Calculated properties

| crystal | symmetry | method | unsigned quadrupole coupling constant (QCC) of Zn [MHz] | highest nuclear quadrupole resonance frequency of zinc [MHz] |
|---|---|---|---|---|
| Pd<sub>2</sub>ZnNa<sub>2</sub>O<sub>6</sub> | C2/m | r²SCAN | 12.2 | 3.34 |